RuPt6Ni [#123] was studied in HSE12s, where its magnetization M equals 0.86 μB/atom. Within PBEsol+D3(BJ), SrAg4Ge3 [#123] is found to have an electronic density of states near the Fermi level (within about 0.2 eV) of 0.370 states/eV per atom. Within r2SCAN, LuMn6Se8 [#225] (remark: not the ground state; without LO-TO splitting) is found to have a highest optical phonon frequency at Γ of 223 cm-1. Within PBEsol, Li2BaCd2Ge2 [R-3m] (-2% uniaxial strain along [1-100]) is found to have a volume per atom of 21.8 Å³ per atom. Within EAM (force field), Ti3MoAl2 [#164] (uniaxial strain ∥ [0001]: +0.75%) is found to have an E(ε) − E(0) of 0.436 meV/atom and a σ_uniaxial (tensile > 0) of 1.064 GPa. Rb2AgCuTe2 [#187] (using the K2AgCuTe2 cell parameters) was studied in r2SCAN50, where its calculated Eg (direct) equals 3.984 eV. HfPt2Se5Te [#156] (using the VPt2Se5Te cell parameters) was studied in r2SCAN-L, where its electronic density of states near the Fermi level (within about 0.2 eV) equals 0.132 states/eV per atom. Within LDA, TaPt2S2Se4 [P3m1] is found to have an electronic density of states near the Fermi level (within about 0.2 eV) of 0.280 states/eV per atom. Within HSE06, Sc4Sb2PSe [#123] is found to have an electronic density of states near the Fermi level (within about 0.2 eV) of 0.221 states/eV per atom, a Hill-averaged shear modulus GH of 52.73 GPa, a Young's modulus E in the Hill approximation of 130.4 GPa, a C11 of 188.8 GPa, a C12 of 28.07 GPa and a C13 of 30.56 GPa. Within PBEsol, MoAu4Ni3 [#139] (under 6 GPa) is found to have a volume per atom of 13.9 Å³ per atom. Within AM05, Na2InScSe4 [I-4] (remark: doubtful: it relaxed to a cell whose proportions differ from the given one's by over 8%) is found to have a volume per atom of 30.8 Å³ per atom. Within LDA, CsBiSSe [#160] ((0001)-plane biaxial strain: -1.6%) is found to have a volume per atom of 29.9 Å³ per atom.